Rb2SrSnIBr5 (space group Pmmm) by PBEsol -> d_max from Rb to its first coordination shell 4.357 Å